First-principles data

- Mg2Rh4Ga3 (#12): r²SCAN mean Bader atomic volume of magnesium 5.2 Å^3, mean Bader atomic volume of rhodium 20.2 Å^3, mean Bader atomic volume of gallium 13.7 Å^3
- CaPtCuAl5 (Imm2): r²SCAN mean Bader atomic volume of calcium 14.3 Å^3, mean Bader atomic volume of platinum 38.6 Å^3, mean Bader atomic volume of copper 28.6 Å^3, mean Bader atomic volume of aluminum 12.0 Å^3
- WRhPt6 (I4/mmm): r²SCAN mean Bader atomic volume of tungsten 12.2 Å^3, mean Bader atomic volume of rhodium 13.3 Å^3, mean Bader atomic volume of platinum 15.9 Å^3
- Tl3CuF6 (#139): r²SCAN+U mean Bader atomic volume of thallium 24.8 Å^3, mean Bader atomic volume of copper 8.6 Å^3, mean Bader atomic volume of fluorine 13.9 Å^3
- Rb3CdF6 (P21/c): r²SCAN mean Bader atomic volume of rubidium 26.5 Å^3, mean Bader atomic volume of cadmium 12.9 Å^3, mean Bader atomic volume of fluorine 17.8 Å^3
- Ta4Pt3S16 (#12): r²SCAN+rVV10 mean Bader atomic volume of platinum 15.6 Å^3, mean Bader atomic volume of tantalum 11.5 Å^3, mean Bader atomic volume of sulfur 22.0 Å^3
- Sr2BiCmO6 (#14): r²SCAN mean Bader atomic volume of strontium 17.1 Å^3, mean Bader atomic volume of bismuth 12.7 Å^3, average Bader volume of Cm 16.8 Å^3, mean Bader atomic volume of oxygen 15.1 Å^3
- C11H12O6 (#2): r²SCAN+rVV10 mean Bader atomic volume of carbon 8.5 Å^3, mean Bader atomic volume of hydrogen 5.1 Å^3, mean Bader atomic volume of oxygen 15.7 Å^3
- Hf2ZnAl2 (C2/m): r²SCAN mean Bader atomic volume of hafnium 17.0 Å^3, mean Bader atomic volume of zinc 22.0 Å^3, mean Bader atomic volume of aluminum 16.7 Å^3
- Cs3Pb2CeSe6 (#12): r²SCAN+rVV10 mean Bader atomic volume of cesium 38.2 Å^3, mean Bader atomic volume of lead 25.5 Å^3, mean Bader atomic volume of cerium 19.9 Å^3, mean Bader atomic volume of selenium 37.2 Å^3
- ScRhCl6 (C2): r²SCAN+rVV10 mean Bader atomic volume of scandium 9.5 Å^3, mean Bader atomic volume of rhodium 13.2 Å^3, mean Bader atomic volume of chlorine 27.4 Å^3
- Pd9Ga2Te (P4/mmm): r²SCAN mean Bader atomic volume of palladium 15.7 Å^3, mean Bader atomic volume of gallium 12.2 Å^3, mean Bader atomic volume of tellurium 18.4 Å^3
- CsSb (#19): r²SCAN+rVV10 mean Bader atomic volume of cesium 42.3 Å^3, mean Bader atomic volume of antimony 49.5 Å^3
- NiAu2(NH3)2(CN)4 (#15): r²SCAN+rVV10 mean Bader atomic volume of nickel 8.7 Å^3, mean Bader atomic volume of gold 27.6 Å^3, mean Bader atomic volume of carbon 11.6 Å^3, mean Bader atomic volume of nitrogen 17.5 Å^3, mean Bader atomic volume of hydrogen 4.2 Å^3
- Na2BiInSe4 (P2/m): r²SCAN+rVV10 mean Bader atomic volume of sodium 9.7 Å^3, mean Bader atomic volume of bismuth 22.8 Å^3, mean Bader atomic volume of indium 17.1 Å^3, mean Bader atomic volume of selenium 35.4 Å^3
- Ca2Ag2In3 (#12): r²SCAN mean Bader atomic volume of calcium 15.7 Å^3, mean Bader atomic volume of silver 26.9 Å^3, mean Bader atomic volume of indium 29.1 Å^3
- Nb2V4Mo3 (#12): r²SCAN mean Bader atomic volume of niobium 15.9 Å^3, mean Bader atomic volume of vanadium 12.1 Å^3, mean Bader atomic volume of molybdenum 18.6 Å^3
- ordered Na0.5Li0.5BNH5 (#2): r²SCAN mean Bader atomic volume of sodium 9.4 Å^3, mean Bader atomic volume of lithium 3.3 Å^3, mean Bader atomic volume of boron 2.9 Å^3, mean Bader atomic volume of nitrogen 16.5 Å^3, mean Bader atomic volume of hydrogen 8.6 Å^3
- Cu2CdSiTeS3 (#8): r²SCAN mean Bader atomic volume of copper 14.6 Å^3, mean Bader atomic volume of cadmium 20.3 Å^3, mean Bader atomic volume of silicon 8.5 Å^3, mean Bader atomic volume of tellurium 34.2 Å^3, mean Bader atomic volume of sulfur 25.5 Å^3
- Sr4GeAs4 (#137): r²SCAN+rVV10 mean Bader atomic volume of strontium 20.5 Å^3, mean Bader atomic volume of germanium 17.1 Å^3, mean Bader atomic volume of arsenic 40.5 Å^3
- MnSnO4 (#119): r²SCAN+U mean Bader atomic volume of manganese 7.0 Å^3, mean Bader atomic volume of tin 10.1 Å^3, mean Bader atomic volume of oxygen 13.8 Å^3
- HfTa2Rh5 (#55): r²SCAN mean Bader atomic volume of hafnium 12.1 Å^3, mean Bader atomic volume of tantalum 13.3 Å^3, mean Bader atomic volume of rhodium 17.2 Å^3
- Tl5Mg3Br12 (#189): r²SCAN+rVV10 mean Bader atomic volume of thallium 28.6 Å^3, mean Bader atomic volume of magnesium 6.1 Å^3, mean Bader atomic volume of bromine 35.5 Å^3
- CsTlMgBr6 (#149): r²SCAN+rVV10 mean Bader atomic volume of cesium 39.6 Å^3, mean Bader atomic volume of thallium 19.4 Å^3, mean Bader atomic volume of magnesium 5.9 Å^3, mean Bader atomic volume of bromine 39.8 Å^3
- Sc11Mg9Zn4 (#65): r²SCAN mean Bader atomic volume of scandium 16.3 Å^3, mean Bader atomic volume of magnesium 20.8 Å^3, mean Bader atomic volume of zinc 35.8 Å^3
- CdFeSnO4 (#74): r²SCAN+U mean Bader atomic volume of cadmium 17.4 Å^3, mean Bader atomic volume of iron 10.0 Å^3, mean Bader atomic volume of tin 10.1 Å^3, mean Bader atomic volume of oxygen 13.5 Å^3
- Rb2NaGaAs2 (#72): r²SCAN+rVV10 mean Bader atomic volume of rubidium 30.7 Å^3, mean Bader atomic volume of sodium 9.9 Å^3, mean Bader atomic volume of gallium 16.8 Å^3, mean Bader atomic volume of arsenic 41.9 Å^3
- CuAuBe4 (#216): r²SCAN mean Bader atomic volume of copper 12.2 Å^3, mean Bader atomic volume of gold 23.7 Å^3, mean Bader atomic volume of beryllium 2.5 Å^3
- Fe4Rh3 (#139): r²SCAN mean Bader atomic volume of iron 11.0 Å^3, mean Bader atomic volume of rhodium 15.9 Å^3
- Rb2PbBr3Cl (#71): r²SCAN+rVV10 mean Bader atomic volume of rubidium 32.3 Å^3, mean Bader atomic volume of lead 23.0 Å^3, mean Bader atomic volume of bromine 46.8 Å^3, mean Bader atomic volume of chlorine 35.1 Å^3
- Ca3Au2Ge4 (#12): r²SCAN mean Bader atomic volume of calcium 14.5 Å^3, mean Bader atomic volume of gold 29.9 Å^3, mean Bader atomic volume of germanium 25.6 Å^3
- Ba6RhAu2 (#14): r²SCAN mean Bader atomic volume of barium 41.8 Å^3, mean Bader atomic volume of rhodium 39.9 Å^3, mean Bader atomic volume of gold 50.5 Å^3